DFT results

Formula & Case & Functional & Remark & Permeation activation energy (per atom, referenced to gas-phase F2) [eV] \\
\hline
added fluorine atom in amorphous W64B20N16 & in a single cell, highest saddle point of the easiest unbounded migration path, W neighbours at 2.02, 2.07, 2.31, 2.41 Å, ZPE-uncorrected & r2SCAN & not checked against measurements; a cell of the glass isn't fully settled; the settled glass's own saddles weren't calculated, which makes the barrier unsure; an unconverged hop may be higher; for H in metallic glasses such barriers are mostly above the measured ones; a learned potential made the glass & 0.49 \\